Simulation summary

[RPBE on r2SCAN+rVV10 geometries] Pca2_1 Hf₀.₅Zr₀.₅O₂(111) ferroelectric capacitor with Pt(111) electrodes under short-circuit boundary conditions, 6 cation planes thick, ordered alloy, fcc Pt strained to fit the film, abrupt single-domain model, polarization counted from cubic fluorite, with 1/2 H added for each outermost cation at its top interface, at the top electrode (remark: the same calculation in r2SCAN+rVV10 missed its lab check; an electrode reconstructed; includes any change in the interface's bonding): n-type SBH difference between polarization states (away from minus toward the electrode) = -0.08 eV
[RPBE on r2SCAN+rVV10 geometries] zero-bias MIM junction of FE Hf₀.₅Zr₀.₅O₂(001) (Pca2_1) with Mo(110) on both sides, 8 cation planes thick, ordered alloy, bcc Mo strained to fit the film, abrupt single-domain model, polarization counted from cubic fluorite, with Pt in place of the metal of the electrode's first plane at its top interface, at the bottom electrode (remark: the same calculation in r2SCAN+rVV10 missed its lab check; an electrode reconstructed; includes any change in the interface's bonding): n-type SBH difference between polarization states (away from minus toward the electrode) = 0.32 eV